Simulation summary

* MnIn2HfO6 (R3): PBEsol0 theoretical width of the largest electronic gap close to EF 2.901 eV, theoretical energy gap between occupied and unoccupied states 2.901 eV, maximum local spin moment 4.578 μB
* Hg3Zn2S5 (Cm), neutral S vacancy (site 4 of 5), 30-atom cell: PBEsol average outward movement of the atoms coordinating the defect site -0.426 Å, max. displacement of host atoms 0.802 Å
* trigonal ordered SnS0.75Se0.25Te (P3m1, no. 156): HSE06+D3(BJ) average DOS within approximately ±0.4 eV of the Fermi level 0.155 states/eV per atom
* monoclinic BaNi3P2 (100) (C2/m, no. 12), slab thickness = 13.2 Å: HSE06 theoretical bandgap energy 0.00 eV